Crystal, Space group, Method, Remark, Result, measured
Au2BaGeSe3S, P1, r2SCAN+rVV10 and r2SCAN, signs depend on the cell's orientation, "piezoelectric polarisation per unit strain, e11 0.06 C m⁻²; piezoelectric polarisation per unit strain, e12 -0.11 C m⁻²; piezoelectric polarisation per unit strain, e13 0.17 C m⁻²; piezoelectric polarisation per unit strain, e14 0.05 C m⁻²; piezoelectric polarisation per unit strain, e15 0.00 C m⁻²; piezoelectric polarisation per unit strain, e16 0.08 C m⁻²", -
Al2Ag2TeS3, C2, r²SCAN, signs depend on the cell's orientation, "piezoelectric polarisation per unit strain, e34 -0.17 C m⁻²; piezoelectric polarisation per unit strain, e36 -0.14 C m⁻²", -
CdMgTe2, R3m, r2SCAN+rVV10 and r2SCAN, signs depend on the cell's orientation, "piezoelectric polarisation per unit strain, e15 0.06 C m⁻²; piezoelectric polarisation per unit strain, e22 0.10 C m⁻²; piezoelectric polarisation per unit strain, e31 0.07 C m⁻²; piezoelectric polarisation per unit strain, e33 -0.16 C m⁻²", -
SnSc2NiO6, R3, r2SCAN+U and HSE06, signs depend on the cell's orientation, "piezoelectric polarisation per unit strain, e11 0.12 C m⁻²; piezoelectric polarisation per unit strain, e14 0.12 C m⁻²; piezoelectric polarisation per unit strain, e15 0.25 C m⁻²; piezoelectric polarisation per unit strain, e22 0.17 C m⁻²; piezoelectric polarisation per unit strain, e31 -0.16 C m⁻²; piezoelectric polarisation per unit strain, e33 -0.38 C m⁻²", -
AlTaO4, Pnc2, r²SCAN, signs depend on the cell's orientation, "piezoelectric polarisation per unit strain, e15 -1.02 C m⁻²; piezoelectric polarisation per unit strain, e24 1.41 C m⁻²; piezoelectric polarisation per unit strain, e31 -0.62 C m⁻²; piezoelectric polarisation per unit strain, e32 0.28 C m⁻²; piezoelectric polarisation per unit strain, e33 -0.70 C m⁻²", -
TiRuTe, F-43m, r²SCAN, signs depend on the cell's orientation, "piezoelectric polarisation per unit strain, e14 -1.52 C m⁻²", -
Mg2PN3, Cmc21, r²SCAN, signs depend on the cell's orientation, "piezoelectric polarisation per unit strain, e15 0.26 C m⁻²; piezoelectric polarisation per unit strain, e24 0.06 C m⁻²; piezoelectric polarisation per unit strain, e31 0.82 C m⁻²; piezoelectric polarisation per unit strain, e32 0.84 C m⁻²; piezoelectric polarisation per unit strain, e33 -2.60 C m⁻²", -
AgInAl4Se8, C2, r2SCAN+rVV10 and r2SCAN, signs depend on the cell's orientation, "piezoelectric polarisation per unit strain, e14 -0.06 C m⁻²; piezoelectric polarisation per unit strain, e16 0.17 C m⁻²; piezoelectric polarisation per unit strain, e21 0.16 C m⁻²; piezoelectric polarisation per unit strain, e22 -0.09 C m⁻²; piezoelectric polarisation per unit strain, e23 -0.15 C m⁻²; piezoelectric polarisation per unit strain, e25 -0.05 C m⁻²", -
FeCuYBaO5, P4mm, PBEsol+U, signs depend on the cell's orientation, "piezoelectric polarisation per unit strain, e15 0.41 C m⁻²; piezoelectric polarisation per unit strain, e31 0.30 C m⁻²; piezoelectric polarisation per unit strain, e33 2.09 C m⁻²", -
GaP, -, r²SCAN, signs depend on the cell's orientation, "piezoelectric polarisation per unit strain, e14 -0.14 C m⁻²", piezoelectric coefficient e14 -0.1 C/m² (cubic)
MgNa2GeO4, Pc, r²SCAN, signs depend on the cell's orientation, "piezoelectric polarisation per unit strain, e11 -0.91 C m⁻²; piezoelectric polarisation per unit strain, e12 0.35 C m⁻²; piezoelectric polarisation per unit strain, e13 0.49 C m⁻²; piezoelectric polarisation per unit strain, e15 0.07 C m⁻²; piezoelectric polarisation per unit strain, e24 -0.04 C m⁻²; piezoelectric polarisation per unit strain, e26 0.31 C m⁻²", -
MgW2O6, Pmn21, r2SCAN+U and HSE06, signs depend on the cell's orientation, "piezoelectric polarisation per unit strain, e15 -0.48 C m⁻²; piezoelectric polarisation per unit strain, e24 -1.91 C m⁻²; piezoelectric polarisation per unit strain, e31 0.23 C m⁻²; piezoelectric polarisation per unit strain, e32 -3.38 C m⁻²; piezoelectric polarisation per unit strain, e33 0.03 C m⁻²", -
NbTiLaO6, C2, r²SCAN, signs depend on the cell's orientation, "piezoelectric polarisation per unit strain, e14 0.04 C m⁻²; piezoelectric polarisation per unit strain, e16 0.02 C m⁻²; piezoelectric polarisation per unit strain, e21 0.02 C m⁻²; piezoelectric polarisation per unit strain, e22 0.02 C m⁻²; piezoelectric polarisation per unit strain, e23 -0.03 C m⁻²; piezoelectric polarisation per unit strain, e25 0.05 C m⁻²", -
KZnSb, P-6m2, r2SCAN+rVV10 and r2SCAN, signs depend on the cell's orientation, "piezoelectric polarisation per unit strain, e22 -0.17 C m⁻²", -
In(NO3)3, Cc, r²SCAN, signs depend on the cell's orientation, "piezoelectric polarisation per unit strain, e11 0.25 C m⁻²; piezoelectric polarisation per unit strain, e12 -0.06 C m⁻²; piezoelectric polarisation per unit strain, e13 0.19 C m⁻²; piezoelectric polarisation per unit strain, e15 0.26 C m⁻²; piezoelectric polarisation per unit strain, e24 0.15 C m⁻²; piezoelectric polarisation per unit strain, e26 -0.06 C m⁻²", -
IrMnBaO6, P312, r2SCAN+U and HSE06, signs depend on the cell's orientation, "piezoelectric polarisation per unit strain, e14 -0.17 C m⁻²; piezoelectric polarisation per unit strain, e22 0.06 C m⁻²", -
LaAsS3, Pna21, r²SCAN, signs depend on the cell's orientation, "piezoelectric polarisation per unit strain, e15 -0.30 C m⁻²; piezoelectric polarisation per unit strain, e24 -0.42 C m⁻²; piezoelectric polarisation per unit strain, e31 0.19 C m⁻²; piezoelectric polarisation per unit strain, e32 -0.20 C m⁻²; piezoelectric polarisation per unit strain, e33 -0.22 C m⁻²", -
GeAsP, P21, r2SCAN+rVV10 and r2SCAN, signs depend on the cell's orientation, "piezoelectric polarisation per unit strain, e14 0.13 C m⁻²; piezoelectric polarisation per unit strain, e16 0.01 C m⁻²; piezoelectric polarisation per unit strain, e21 -0.05 C m⁻²; piezoelectric polarisation per unit strain, e22 -0.06 C m⁻²; piezoelectric polarisation per unit strain, e23 -0.07 C m⁻²; piezoelectric polarisation per unit strain, e25 0.15 C m⁻²", -
SnBe2SiAs4, I-4, r²SCAN, signs depend on the cell's orientation, "piezoelectric polarisation per unit strain, e14 -0.11 C m⁻²; piezoelectric polarisation per unit strain, e15 -0.02 C m⁻²; piezoelectric polarisation per unit strain, e31 -0.04 C m⁻²; piezoelectric polarisation per unit strain, e36 -0.10 C m⁻²", -
FeCuSe2, P-42m, r2SCAN and PBEsol+U, signs depend on the cell's orientation, "piezoelectric polarisation per unit strain, e14 0.07 C m⁻²; piezoelectric polarisation per unit strain, e36 0.24 C m⁻²", -
GaBiO2S, P4mm, r²SCAN, signs depend on the cell's orientation, "piezoelectric polarisation per unit strain, e15 1.54 C m⁻²; piezoelectric polarisation per unit strain, e31 0.60 C m⁻²; piezoelectric polarisation per unit strain, e33 1.18 C m⁻²", -
RhNiBiO6, P42nm, r2SCAN+U and PBEsol+U, signs depend on the cell's orientation, "piezoelectric polarisation per unit strain, e15 -0.69 C m⁻²; piezoelectric polarisation per unit strain, e31 -0.29 C m⁻²; piezoelectric polarisation per unit strain, e33 0.45 C m⁻²", -
WBa2O3F4, Cc, r²SCAN, signs depend on the cell's orientation, "piezoelectric polarisation per unit strain, e31 0.00 C m⁻²; piezoelectric polarisation per unit strain, e32 -0.09 C m⁻²; piezoelectric polarisation per unit strain, e33 0.49 C m⁻²; piezoelectric polarisation per unit strain, e35 -0.37 C m⁻²", -
MoBaO3, C2221, r2SCAN+U and PBEsol+U, signs depend on the cell's orientation, "piezoelectric polarisation per unit strain, e14 0.10 C m⁻²; piezoelectric polarisation per unit strain, e25 0.31 C m⁻²; piezoelectric polarisation per unit strain, e36 0.10 C m⁻²", -